RPBE//r²SCAN+rVV10 run on Si(001)-2×1, otherwise covered with H, at +1.5% in-plane strain, reaction Cl* + H* → HCl(g) (recombinative desorption) at the two atoms of one dimer (Si-Cl and Si-H), 2.44 nm² cell (remark: not checked against measurements; a bare dimer is flat rather than buckled in some state; on this stretched face a flat dimer may be lower) finished: reaction energy to the separated products = 2.52 eV
rev-vdW-DF2 run on dissociation of adsorbed SiH2F2 into adsorbed SiHF2 and an adsorbed H atom on Si-terminated PtSi(011) (axes b < a < c) (remark: not checked against measurements) finished: reaction energy relative to isolated adsorbed species, without coadsorbate interactions = -1.23 eV